Computed values

With r²SCAN, we obtain for tetragonal CdZnSi$_{2}$As$_{4}$ in I-4, no. 82 a maximum squared thickness-shear coupling factor of 0.1 %, a max. e31,f (clamped film) of 0.15 C/m2 and a maximum energy harvesting figure of merit of 0.2 GPa. With r²SCAN+U and HSE06, we obtain for rhombohedral FeV$_{3}$(PO$_{4}$)$_{6}$ in R3, no. 146 a maximum squared thickness-shear coupling factor of 1.0 %, a max. e31,f (clamped film) of 0.48 C/m2 and a maximum energy harvesting figure of merit of 1.2 GPa.